When LaO₆Y₃ [R3̄] (R3-ordered, unlike-pair fraction 12%) is calculated with PBEsol, the energy relative to the R3 order with 50% unlike pairs is 7.820 meV/atom.
When ordered Al₀.₅In₁.₅O₃ [R32] (R3-ordered, unlike-pair fraction 38%) is calculated with PBE (remark: doubtful: it includes the strain energy of another functional's geometry), the energy relative to the R3 order with 50% unlike pairs is 6.429 meV/atom.
When Ga₃O₆Sc [R3̄] is calculated with r2SCAN+rVV10 (remark: doubtful: it includes the strain energy of another functional's geometry), the energy relative to the R3 order with 50% unlike pairs is -1.842 meV/atom.
When ordered In₀.₅Al₁.₅O₃ [R3̄] (R3̄-ordered, unlike-pair fraction 12%) is calculated with PBE, the energy relative to the R3 order with 50% unlike pairs is 0.528 meV/atom.